Simulation summary

Within DFT-r2SCAN, a statistically disordered mixed crystal of LaPd0.75Sc0.25O3 in Pnma, orthorhombic is found to have a mixing energy of 6.6 meV/atom, an interaction parameter of 0.176 eV per shared site, a net spin moment of 0.04 μB/atom, a density of 7.05 g/cm³ and a volume above Vegard's law of 0.1 %.
Within DFT-r2SCAN, a statistically disordered mixed crystal of Mg0.631Ca0.369O in Fm-3m, cubic is found to have a mixing energy of 105.0 meV/atom, an interaction parameter of 0.902 eV per shared site, a density of 3.47 g/cm³ and a volume above Vegard's law of 2.0 %.
A random alloy of Ba3V0.5Nb1.5O8 in R-3m was studied in DFT-r2SCAN, where its mixing energy equals 1.6 meV/atom, its interaction parameter equals 0.055 eV per shared site, its density equals 5.29 g/cm³ and its volume above Vegard's law equals -0.1 %.
Within DFT-r2SCAN, a random alloy of Sc0.1In0.9NbO4 in P2/c is found to have a mixing energy of 0.9 meV/atom, an interaction parameter of 0.061 eV per shared site, a density of 6.08 g/cm³ and a volume above Vegard's law of 0.0 %.